Simulation summary

With DFT (r2SCAN), we obtain for interstitial H in HfZrO4 [Pc] (polar orthorhombic phase, Hf and Zr in alternate (001) planes, charge +1, C1 symmetry, local vibrational mode: the highest of 3, mainly a stretch of O-H) a mode frequency (harmonic) of 3567 cm^-1, a harmonic wavenumber with deuterium substituted for the hydrogen atom of the defect of 2594 cm^-1 and a harmonic vibrational frequency with ¹⁸O substituted for ¹⁶O at an O site 0.97 Å from the defect H atom of 3556 cm^-1. Calculations on O bound to the C vacancy in Ti2AlC [P6_3/mmc] (O coordinated by 6 Ti) with DFT (r2SCAN) (remark: not checked against measurements) yield an interstitial O–vacancy binding energy without zero-point correction (positive = attractive) of 2.97 eV and a vacancy trapping energy of interstitial oxygen with zero-point correction (positive when trapping is favorable) of 2.96 eV. Calculations on *CH3C(O)2CHC(CH2)O + *O → *CH3C(O)2CHC(CH)O + *OH on Ru(10-11) with rev-vdW-DF2 (remark: close to its periodic image, so may depend on the cell's size) yield a breaking C-H bond distance at the TS of 1.45 angstrom, a dTS(H-O), forming bond of 1.27 angstrom, a modulus of the imaginary harmonic frequency of the transition structure on a rigid slab of 1587 cm^-1, a Q_ads^TS (Bader, net) of -2.35 e and a ZPE correction to Ea,fwd of -0.16 eV. With a collision-limit estimate on ωB97M-V//PBE0-D3(BJ), we obtain for the gas-phase reaction SiF3(O2CH) → SiF3 + O2CH (remark: not checked against measurements) a common logarithm of an upper bound on the high-pressure-limit rate constant in s⁻¹ at 200 °C of -39.7, a common logarithm of an upper bound on the high-pressure-limit rate constant in s⁻¹ at 300 °C of -29.5 and a common logarithm of an upper bound on the high-pressure-limit rate constant in s⁻¹ at 400 °C of -22.3. Calculations on wurtzite Al0.67Sc0.33N with Mg on 4.17% of the cation sites and O on 4.17% of the anion sites (stress-free, one quasi-random Al30Sc16Mg2N46O2 cell, single domain) with hybrid DFT (HSE06) (remark: the same calculation in r2SCAN+rVV10 missed its lab check) yield a d33 of 31.4 pm/V, a d31 of -10.9 pm/V, a d15 of -2.1 pm/V and a d33,f of a substrate-clamped film along the c axis of 15.63 pm/V. Calculations on the removal of one surface atom as YCl3(g) on HCl/Y2O3(111) (bixbyite phase, coverage 4.6 nm⁻², clean starting surface) (1.94 nm² surface cell) with HSE06//r2SCAN+rVV10 (remark: not checked against measurements; a rebuilt layer, which a real surface needn't reach; an upper bound) yield an energy of removal at the most favourable site found, using surface ligands where any are needed of 5.42 eV. With transition-state theory on optB88-vdW//r2SCAN+rVV10, we obtain for the reaction O-H* + Ru(EtCp)2 → O-Ru(EtCp)* + EtCpH (Ru(EtCp)2 = bis(ethylcyclopentadienyl)ruthenium) at a full inhibitor layer of acetic acid (bound by AcOH + OH* → C2H3O2* + H2O; 6.7 per nm²), less one molecule per cell, on amorphous HfO2 with 6.7 OH per nm² (1.19 nm² cell, gas at 10 Pa) (remark: not checked against measurements; a surface atom is drawn up, over an unknown barrier; an unconfirmed saddle; one patch of a glass that a learned potential made; other bonds change too; with estimated vibrations) a log10 of the net rate per site in s⁻¹ at 150 °C, ignoring competing reactions of -22.0, a log10 of the net rate per site in s⁻¹ at 250 °C, ignoring competing reactions of -17.2 and a log10 of the net rate per site in s⁻¹ at 350 °C, ignoring competing reactions of -14.3. Calculations on splitting of chemisorbed Ta(CH3) into adsorbed Ta(CH2) and a hydrogen adatom on Al-terminated Al3Ta(110) with optB88-vdW//rev-vdW-DF2 (remark: the same calculation in rev-vdW-DF2 missed its lab check; the barrier may be too low, as DFT didn't follow the whole path) yield an Ea from the adsorbed reactant of 0.72 eV. Calculations on V/1H-MoS2 free-standing monolayer with two adjacent top-face S monovacancies (one V atom) with rev-vdW-DF2 on r2SCAN+rVV10 geometries (remark: the same calculation in r2SCAN+rVV10 missed its lab check) yield an E_ads at the most favorable site, referenced to the isolated atom, positive for binding of 4.61 eV, a saddle-point energy for permeation relative to the free atom of -2.34 eV, an energy at the most stable site relative to an adatom on the pristine sheet of -1.95 eV and a ΔETS for passing through the sheet (ref. adatom on pristine sheet) of 0.31 eV. With r2SCAN+rVV10, we obtain for MoO2Cl2 adsorbed on a full inhibitor layer of ethanol (bound by EtOH + OH* → C2H5O* + H2O; 5.4 per nm²) on OH-terminated amorphous Al2O3 (7.2 OH nm⁻²) (1.11 nm² supercell) (remark: one patch of a glass that a learned potential made; the slab has a lower form) a d(Cl_ads–H_surf), shortest of 2.04 angstrom, a closest approach of the molecule's Mo to any inhibitor O atom of 2.04 angstrom, a Δz of the precursor's Mo from the undisturbed layer's top heavy atom, positive above it of -1.5 angstrom and a net Bader charge on the adsorbed molecule of -0.20 e. Calculations on the abstraction InCl3(g) + SiH3(g) → InCl2(g) + SiH3Cl(g) with transition-state theory with Eckart tunneling on ωB97M-V//ωB97X-D3(BJ) (remark: overstated, as the saddle lies below the reactants) yield a log10 per-collision reaction probability (HPL, 100 °C) of -0.3, a log10 per-collision reaction probability (HPL, 200 °C) of -0.8, a log10 per-collision reaction probability (HPL, 300 °C) of -1.3 and a log10 per-collision reaction probability (HPL, 400 °C) of -1.7. With rev-vdW-DF2, we obtain for the reaction cyclo[C(CH2CH3)(SiCl)CHCHCHCH]* → cyclo[C(CH2CH3)(Si)CHCHCHCH]* + Cl* on Si-terminated NiSi2(111) (remark: this method missed its lab check) an Ea from the adsorbed reactant of 0.94 eV. With ωB97M-V/SMD//B3LYP-D4 with 12 explicit outer waters and a learned potential's vibrations, we obtain for the aqueous conversion of [MoO2(C6H6O7)(OH)]⁻ (octahedral, singlet, ligand bound by 1 alcohol O and 2 carboxyl O, protonated at carboxyl O ×2) to [MoO2(C6H6O7)(OH)(H2O)]⁻ (octahedral, singlet, ligand bound by 1 alcohol O and 1 carboxyl O, protonated at carboxyl O ×2) (balanced by liquid water; ligand, in any protonation state: citrate) (remark: not checked against measurements; unsure by about 10 kJ/mol) a standard-state Gibbs free energy change (25 °C) of 20.0 kJ mol⁻¹. With DD-PBE0, we obtain for O_i defect in amorphous In-Ga-Zn oxide, cation ratio In:Ga:Zn = 2:1:2 (site relaxing to a peroxide at q = 0, first O: d(O–Zn) = 1.99, 1.99 Å, second O: d(O–Zn) = 1.96 Å, d(O–In) = 2.24 Å) (remark: a learned potential made the glass; not checked against measurements, and a related check on crystals missed; a single hole may be bound too weakly; one site in one model; a lower form of another sort isn't counted) a (−/0) thermodynamic transition level below the conduction band edge of 0.26 eV, a (2−/−) thermodynamic transition level below the conduction band edge of 1.56 eV, a (−/0) thermodynamic transition level above the valence band edge of 2.96 eV and a (2−/−) thermodynamic transition level above the valence band edge of 1.66 eV. Calculations on a surface O atom (bonded to Ga and In, and to Ga of the adsorbate; 0.2 Å below the adsorbate-free surface's top heavy atom) beside reacted GaMe3 (split into C2H6Ga (on O) and CH3 (on Ga)) on bare amorphous InGaZnO4 (coverage 0.86 per nm²) with PBEsol ΔSCF on r2SCAN+rVV10 geometries (remark: its lab check passed, but had no case like this; one small patch, and a learned potential made the glass; other products may be lower) yield an O 1s core ionization energy (relative to the vacuum level of the surface with no adsorbate, calibrated using one experimental peak) of 536.91 eV and a ΔBE(O 1s) vs. the substrate peak of 0.82 eV. With ωB97M(2)//PBE0-D3(BJ), we obtain for the gas-phase reaction SiF3(NMe2) → SiHF3 + MeN=CH2 (remark: not checked against measurements) a reaction enthalpy at 298 K of 167.7 kJ mol⁻¹. With transition-state theory on rev-vdW-DF2//r2SCAN+rVV10, we obtain for the reaction SiH3CH3(g) → SiH2CH3* + H* (dissociative adsorption; SiH2CH3 goes to the Si rest atom and H to the Si adatom) at an adatom and the nearest rest atom (bare Si and bare Si) on clean Si(111)-2×2 with adatoms (1.54 nm² cell) (remark: r2SCAN+rVV10 missed its lab check on barriers) a log10 of the rate constant in s⁻¹ from the adsorbed state at 800 °C of 8.3. With RPBE, we obtain for interfacial C in the Cu(111)/Si3N4(0001) coincidence interface (beta polymorph of Si3N4) (area per solute 0.50 nm², supercell with 9:1 surface cells, rotation angle 0°, in-plane strains in Si3N4 of -0.3% and -0.3%) (remark: the same calculation in r2SCAN missed its lab check; an idealized interface, with no sites tried inside the Si3N4; the conductor would break within itself first; the fracture surfaces are metastable; includes a transfer of charge that parted faces wouldn't have) a Δ(2γ_int) per solute atom in the Rice-Wang model, solute on the Si3N4 fracture surface (negative = embrittling) of -0.51 eV. Calculations on Ti on Zr's site in monoclinic ZrO2 [P21/c] (charge +2, spin 1, about C1 symmetry, nucleus: O with 1 Ti at 2.11 Å and 2 Zr at 2.27 to 2.33 Å, with the most spin) with hybrid DFT (HSE06) (remark: a lower, rearranged state exists) yield a ¹⁷O principal hyperfine coupling constant (smallest in magnitude) of 38.2 MHz, a ¹⁷O HFC principal value Aii (second largest in magnitude) of 39.0 MHz, a ¹⁷O principal hyperfine coupling constant (largest in magnitude) of -149 MHz and a core spin-polarisation contribution to A_iso(¹⁷O) of 54.0 MHz. With ωB97M-V//ωB97X-D3(BJ), we obtain for gaseous Mo(SiMe3)F5 (name: pentafluoro(trimethylsilyl)molybdenum) (remark: not checked against measurements; spin-contaminated; lacks the spin-orbit correction) a vertical detachment energy of the anion (weakly bound fragments) of 3.57 eV. Calculations on the gas-phase dissociation MoFCl2 → MoCl2 + F with ωB97M-V//ωB97X-D3(BJ) (remark: not checked against measurements) yield a bond dissociation energy at 0 K of 5.22 eV. With harmonic transition-state theory on r2SCAN+rVV10//rev-vdW-DF2, we obtain for the reaction Al(N(CH3)2)3* → Al(N(CH3)2)2* + N(CH3)2* on Al/Co-terminated CoAl(110) (remark: the same calculation in rev-vdW-DF2 missed its lab check on barriers; the program warned about an electronic state; the barrier may be far too high, as the path may not begin at the reactant's lowest pose; the slab's lower magnetic state isn't used) a log10(kf/s⁻¹) at 200 °C of 9.7, a log10(kf/s⁻¹) at 300 °C of 10.1, a log10(kf/s⁻¹) at 400 °C of 10.4, a log10(k_rev/s⁻¹) at 300 °C, per site at unit coverages of 8.5 and a log10 of the probability of reaction per surface impingement from the gas at 300 °C of 0.0. Calculations on Sb-doped Si (Fd-3m, 2.3×10²⁰ cm⁻³, 0.463 at.% substitutional Sb) (regularly spaced neutral dopants, constrained to the pristine r2SCAN cell, no SO coupling) with DFT (r2SCAN) (remark: not checked against measurements) yield a Fermi level relative to the conduction band minimum of 0.119 eV. With r2SCAN-D4//ωB97X-D3(BJ), we obtain for gaseous Ru(allyl)(CO)⁺ (singlet, cation of: (allyl)(carbonyl)ruthenium) a singlet–triplet electronic energy gap (ET − ES) of 0.41 eV. With PBE0-D3(BJ)//ωB97X-D3(BJ), we obtain for the reaction IrOBr(g) → IrO(g) + Br(g) (remark: not checked against measurements; a ground state's spin is unsure) a bond dissociation energy at 0 K of 3.43 eV. Calculations on the reaction Zn(acac)* → Zn* + acac* on Cu(111) (acac: acetylacetonate) with rev-vdW-DF2 (remark: this method missed its lab check) yield an Ea from the adsorbed reactant of 0.88 eV. Calculations on Si-site Sb at the commensurate WSi2(110)/TaN(0001) heterointerface, with tetragonal WSi2 and Ta-terminated TaN of WC type (area per solute 0.71 nm², supercell with 4:9 surface cells, rotation angle 0.2°, in-plane strains in TaN of 3.1% and 2.3%) with RPBE (remark: not checked against measurements; an idealized interface, with no sites tried inside the TaN) yield an E_seg,min (from a substitutional site in bulk WSi2, negative if bound) of -0.60 eV. With rev-vdW-DF2//r2SCAN+rVV10, we obtain for the removal of one surface atom as Al(g) on S adsorbed on clean Al(111), coverage 3.6 nm⁻² (0.83 nm² surface cell) (remark: not checked against measurements; an upper bound) an energy of removal at the most favourable site found, using surface ligands where any are needed of 3.98 eV. Calculations on Ta on Al's site in zinc-blende AlAs [F-43m] with DFT (r2SCAN) (remark: the spin is unsure) yield a number of unpaired electrons in the +2 charge state of 0.0, a number of unpaired electrons in the +1 charge state of 1, a number of unpaired electrons in the 0 charge state of 2, a local magnetic moment on the Ta atom in charge state +1, within its PAW sphere of 0.66 μB and a local magnetic moment on the Ta atom in charge state 0, within its PAW sphere of 1.22 μB. Calculations on benzaldehyde adsorbed on Mo(110), with half a layer of O in threefold hollows (2×1) (coverage 0.89 per nm², intact) with r2SCAN+rVV10 yield a minimum C-Mo distance between adsorbate C and surface Mo of 2.25 angstrom, a minimum O-Mo distance between adsorbate O and surface Mo of 2.10 angstrom, a largest C-O bond length change, adsorbed minus free molecule of 0.197 angstrom, a largest C-H bond length change, adsorbed minus free molecule of -0.022 angstrom and a largest adsorption-induced change in C-C bond length of 0.018 angstrom. With r2SCAN on r2SCAN+rVV10 geometries, we obtain for one H2 molecule in PSG with a 1:8 P:Si atomic ratio (modeled as Si32P4O74) (most stable site in a single supercell, center 2.94 Å from the nearest unperturbed host atom, shortest guest–host distance d(H–O) = 2.75 Å) (remark: not checked against measurements; the glass is a bond-switching model) an insertion energy (from the gas phase, negative when bound) of -0.05 eV. With r2SCAN+rVV10 with HSE06 band edges, we obtain for substitutional Re on the Sn site in alpha-stannous oxide (optimal growth conditions for doping, Re at 0 eV and Sn at 0 eV on a chemical-potential scale where the pure elements are 0) (remark: an unsure finite-size correction; not checked against measurements) a formation energy E_f of the defect with charge +1 for a Fermi level at the top of the valence band of 3.65 eV, a formation energy E_f of the defect with charge 0 for a Fermi level at the top of the valence band of 3.68 eV, a formation energy E_f of the defect with charge -1 for a Fermi level at the top of the valence band of 4.76 eV and an E_form (EF at midgap) of 3.68 eV.